Calculated properties

SnWO5 (C2), Bi(Sn) defect, on 1 of 4 sublattice sites
functional: rSCAN
cell spin magnetic moment: 0.909 μB
highest spin moment of any atom: 0.220 μB

CoAl5 (I4/mcm), neutral Co vacancy, 24-atom cell, Al-rich
functional: PBEsol
formation enthalpy: 1.21 eV

Ga3BP4 (P-4m2), Hg(Ga) defect (site 2 of 2), on 1 of 12 sublattice sites
functional: PBEsol+U
remark: doubtful
cell spin magnetic moment: 0.003 μB
highest spin moment of any atom: 0.000 μB

Ni3ZnSi2 (P6/mmm)
functional: PBEsol
DOS within ~0.4 eV of EF: 0.421 states/eV per atom

Ba4AuAg2(110) surface (C2/m), d_slab = 13.8 Å
functional: r2SCAN
work function Φ: 2.33 eV

GeBi2Te4 (R-3m), W substituting for Bi, 1 in 8
functional: LDA
cell spin magnetic moment: 2.997 μB
highest spin moment of any atom: 1.901 μB

chalcopyrite zinc silicon arsenide (I-42d), Ni(Zn) defect, on 1 of 8 sublattice sites
functional: HSE06
remark: doubtful
theoretical largest gap near EF: 0.795 eV
observed: undoped ZnSiAs2 (chalcopyrite, I-42d): band gap 1.74 eV (298 K, pseudodirect)

La2Fe2GeSi (P4mm), Al(Si) defect, on 1 of 4 sublattice sites
functional: PBEsol
energy of substitution: 1.45 eV